(2 0 1) LiFeP2O7 surface (#5)
functional: r²SCAN+U
surface energy: 0.32 J/m^2

NbCr4C3 (R-3m)
functional: r2SCAN
K0: 139 GPa

(0001) LiZnP surface (#194)
functional: r2SCAN
IP: 3.54 eV

Na8MgIn6TiS16 (#166)
functional: HSE06
density: 3.65 g/cc
formation energy with respect to competing phases: 31 meV/atom

GeIr2O6 (#162)
functional: r2SCAN
remark: the magnetic order is undecided
magnetic moment per atom: 0.22 μB/atom

WBeB (Pnma)
functional: r2SCAN
volume: 9.5 Å3/atom

CuSc2Te2F4 (Pmm2)
functional: r²SCAN+rVV10
volume: 20.4 Å3/atom

Th2Fe2In (#65), double counting: fixed, bands: r2scan, kelvin: 600
functional: r²SCAN+DMFT at 600 K with a fixed double counting, paramagnetic
charge gap of the paramagnetic DMFT solution: 0.0 eV
largest long-lived local moment along one axis in paramagnetic DMFT: 0.79 μ_B
largest DMFT instantaneous on-site magnetic moment (z component): 1.90 μ_B

L12 Mn3Ir (#221)
functional: r2SCAN
density: 10.66 g/cc
cohesive energy: 4.57 eV per atom
total DOS at the Fermi energy: 0.374 per eV per atom
measured: density 11070 kg/m³ (L12 (AuCu3 type))

ThNI (Pnma)
functional: vdW-DF-cx
density: 8.05 g/cc
formation energy with respect to competing phases: 322 meV/atom

HfZrCr4 (#216)
functional: PBEsol
K0: 200 GPa

MgAu3Al5 (#44)
functional: PBEsol
heat of formation: -0.45 eV per atom

LiV2Co2Pd7 (P4/mmm)
functional: PBEsol
shear modulus G: 87 GPa
tensile modulus: 225 GPa

SrIr2O5 (#136)
functional: r²SCAN+rVV10
remark: the magnetic order is undecided
largest atom-resolved magnetic moment: 0.36 μ_B
magnetization: 0.19 T
abs(P(EF)): 15 %
energy of the lowest non-ferromagnetic order relative to the ferromagnetic state: 2 meV per magnetic atom

BaGa2TiO6 (#160)
functional: r2SCAN
heat of formation: -2.73 eV per atom

YbSiN2 (P21/c)
functional: r2SCAN
density: 7.60 g/cc
formation energy with respect to competing phases: 86 meV/atom
cohesive energy: 5.45 eV per atom